Calculated properties

Formula, Symmetry, Functional, Result
triclinic Tc2As3, P-1, r2SCAN, mean atoms-in-molecules (AIM) charge on Tc 0.32 e; mean atoms-in-molecules (AIM) charge on As -0.21 e
tetragonal Ta4WMo5, P4/mmm, r2SCAN, mean atoms-in-molecules (AIM) charge on Ta 0.58 e; mean atoms-in-molecules (AIM) charge on W -0.11 e; mean atoms-in-molecules (AIM) charge on Mo -0.44 e
tetragonal YPt2Zn9, I4_1/amd, r2SCAN, mean atoms-in-molecules (AIM) charge on Y 1.71 e; mean atoms-in-molecules (AIM) charge on Pt -1.25 e; mean atoms-in-molecules (AIM) charge on Zn 0.09 e
orthorhombic VW2Mo, Immm, r2SCAN, mean atoms-in-molecules (AIM) charge on V 0.81 e; mean atoms-in-molecules (AIM) charge on W -0.33 e; mean atoms-in-molecules (AIM) charge on Mo -0.15 e